Computed values

## amorphous InGaZnO4, O atom (bonded to 1 Ga and 3 Zn; 2.88 Å from the defect) at an O vacancy holding one H (charge +1; as H on metal; the missing O was bonded to 1 In, 1 Ga and 2 Zn; nearest metals Ga at 2.0 Å, Zn at 2.2 Å, Zn at 2.4 Å, In at 3.0 Å and Ga at 3.1 Å)
LAK on r2SCAN geometries results
remark: such values missed their lab check; a learned potential made the glass
¹⁷O quadrupole coupling constant (C_Q): 1.46 MHz